Simulation summary

Compound	Symmetry	System	Functional	Remark	Result
gallium niobate	C2/m, #12	+1.5% (010) biaxial strain	DFT-PBEsol	-	energy relative to the unstrained cell 5.067 meV/atom; mean in-plane stress, positive in tension 4.210 GPa
selenium dioxide	Pmc21, #26	uniaxial [010] strain of +1%	rVV10	doubtful: it relaxed to a cell whose proportions differ from the given one's by over 8%	energy relative to the unstrained cell 0.087 meV/atom; uniaxial stress, positive in tension 0.207 GPa
lithium orthoniobate	I4/mmm, #139	+1.5% (110) biaxial strain	TM	-	energy relative to the unstrained cell 2.615 meV/atom; mean in-plane stress, positive in tension 3.761 GPa
MgAgCl3	P-31m, #162	under biaxial strain of +2.4% in the (11-20) plane, other dimensions fixed	DFT (LDA)	-	energy relative to the unstrained cell 6.788 meV/atom; mean in-plane stress, positive in tension 2.034 GPa
TiIrZnAl	F-43m, #216	-3% [111] uniaxial strain, lateral dimensions fixed	MS0	-	energy relative to the unstrained cell 16.56 meV/atom; uniaxial stress, positive in tension -11.75 GPa
Ga2Se2Te	I41md	-3% biaxial strain in the (110) plane	DFT (r2SCAN)	-	energy relative to the unstrained cell 8.060 meV/atom; mean in-plane stress, positive in tension -1.550 GPa
orthorhombic nickel germanide	Pnma, #62	-3% (001) biaxial strain	MACE-MPA-0 (machine-learned potential)	-	energy relative to the unstrained cell 14.53 meV/atom; mean in-plane stress, positive in tension -5.690 GPa
Cs2SeI4	I4/mmm, #139	-1.5% (001) biaxial strain	r2SCAN+D4	-	energy relative to the unstrained cell 1.087 meV/atom; mean in-plane stress, positive in tension -0.234 GPa
Cs2MoO2S2	C2/c	-1.2% biaxial strain in the (001) plane	DFT-PBEsol	-	energy relative to the unstrained cell 0.706 meV/atom; mean in-plane stress, positive in tension -0.354 GPa
Pt3CuAl2	P3m1, #156	+3.6% (0001) biaxial strain	EAM (force field)	doubtful: it relaxed to a cell whose proportions differ from the given one's by over 8%	energy relative to the unstrained cell 31.42 meV/atom; mean in-plane stress, positive in tension 8.767 GPa
rock-salt BaO	Fm-3m	+0.5% biaxial strain in the (110) plane	DFT (LDA)	-	energy relative to the unstrained cell 0.477 meV/atom; mean in-plane stress, positive in tension 0.734 GPa
Cu2CdSnSSe3	Cm, #8	uniaxial [010] strain of +2%	MACE-MPA-0 (machine-learned potential)	-	energy relative to the unstrained cell 1.710 meV/atom; uniaxial stress, positive in tension 1.125 GPa
CaC2-type strontium carbide	-	-2.4% (110) biaxial strain	vdW-DF-cx	-	energy relative to the unstrained cell 11.81 meV/atom; mean in-plane stress, positive in tension -4.474 GPa
rock-salt zirconium nitride	-	[001], [110] shear strain component = +4.5%	MACE-MPA-0 (machine-learned potential)	-	energy relative to the unstrained cell 8.004 meV/atom; shear stress 4.705 GPa
ordered Sr2Cd0.5Hg0.5As2	Cm, #8	+1% (001) biaxial strain	PET-OMat-S (machine-learned potential)	-	energy relative to the unstrained cell 1.449 meV/atom; mean in-plane stress, positive in tension 0.767 GPa
ZnHfN2	P3m1, #156	uniaxial [0001] strain of +3%	PET-MAD-S 1.6 (machine-learned potential)	-	energy relative to the unstrained cell 11.52 meV/atom; uniaxial stress, positive in tension 10.36 GPa